{"formula": "glassy Ga2O3", "case": "one triplet O2 molecule, at one cell's bottleneck, in a ring of 6 Ga and 6 O atoms, centred 1.56 Å from the nearest atom of the undisturbed glass, closest contact O to O 2.32 Å", "xc": "r2SCAN+rVV10", "remark": "a learned potential made the glass; bonds of the glass change; the search can miss sites where the gas takes an electron or reacts", "length of the diffusive jump over the energy barrier [angstrom]": 3.2, "Δr_max of the glass atoms (initial to final state of the jump) [angstrom]": 0.9, "barrier height of that single hop above the higher of its two minima, at coarser numerical settings [eV]": 0.68, "single-hop migration barrier from the deeper site (coarser settings) [eV]": 0.74}
{"formula": "amorphous Hf2Si2O5N2", "case": "one N2 molecule, at one cell's bottleneck, centred 1.81 Å from the nearest atom of the undisturbed glass, closest contact N to Hf 2.11 Å", "xc": "r2SCAN+rVV10", "remark": "a learned potential made the glass; bonds of the glass change; for the intact gas, which may also react with the glass", "length of the diffusive jump over the energy barrier [angstrom]": 0.8, "Δr_max of the glass atoms (initial to final state of the jump) [angstrom]": 1.8, "barrier height of that single hop above the higher of its two minima, at coarser numerical settings [eV]": 0.23, "single-hop migration barrier from the deeper site (coarser settings) [eV]": 0.83}